DFT results

With PBEsol, we obtain for Sr2HfGeO6 [Fm-3m] (at 5 GPa) (remark: doubtful) a single-crystal elastic constant C11 of 393.7 GPa. Calculations on AgI [Pm-3m] with MS2 (remark: doubtful: the cell is unstable against strain in DFT) yield a single-crystal elastic constant C11 of 81.52 GPa, a single-crystal elastic constant C12 of 18.93 GPa and a single-crystal elastic constant C44 of -21.02 GPa. With PBE, we obtain for CuFeC2O6 [R-3] (constrained to the MnFeC2O6 lattice) a single-crystal elastic constant C11 of 135.9 GPa, a single-crystal elastic constant C12 of 100.9 GPa, a single-crystal elastic constant C13 of 38.44 GPa, a single-crystal elastic constant C33 of 98.92 GPa, a single-crystal elastic constant C44 of -16.10 GPa and a largest on-site spin moment of 3.701 μB. With PET-OMAD-S (machine-learned potential), we obtain for beta-tritin tetranitride [P63/m] a single-crystal elastic constant C11 of 152.2 GPa, a single-crystal elastic constant C12 of 108.5 GPa, a single-crystal elastic constant C13 of 68.72 GPa, a single-crystal elastic constant C33 of 238.1 GPa and a single-crystal elastic constant C44 of -14.94 GPa. With PET-OMat-S (machine-learned potential), we obtain for PtNiAs [P4/nmm] a single-crystal elastic constant C11 of 175.8 GPa, a single-crystal elastic constant C12 of 135.0 GPa, a single-crystal elastic constant C13 of 153.2 GPa, a single-crystal elastic constant C33 of 236.0 GPa and a single-crystal elastic constant C44 of -213.1 GPa. Calculations on elemental ruthenium [Im-3m] with PBE (remark: doubtful: the cell is unstable against strain in DFT) yield a single-crystal elastic constant C11 of 49.14 GPa, a single-crystal elastic constant C12 of 399.6 GPa and a single-crystal elastic constant C44 of 172.8 GPa. With CHGNet 0.3.0 (machine-learned potential), we obtain for VInO3 [R3c] a single-crystal elastic constant C11 of 136.9 GPa, a single-crystal elastic constant C12 of 234.2 GPa, a single-crystal elastic constant C13 of 117.0 GPa, a single-crystal elastic constant C33 of 157.7 GPa and a single-crystal elastic constant C44 of -21.78 GPa. With LDA, we obtain for SnMoS4 [P-6m2] (remark: doubtful: the cell is unstable against strain in DFT) a single-crystal elastic constant C11 of 192.3 GPa, a single-crystal elastic constant C12 of 60.68 GPa, a single-crystal elastic constant C13 of 14.35 GPa, a single-crystal elastic constant C33 of 53.02 GPa and a single-crystal elastic constant C44 of -4.32 GPa.